| Compound | Space group | Case | Method | Closest gold–sulfur distance, charge state -2 [Å] | Displacement of Au from the lattice site in charge state -2 [Å] |
|---|---|---|---|---|---|
| 3R-MoS2 | R3m | Au on Mo's site | HSE06 hybrid DFT | 2.32 | 0.62 |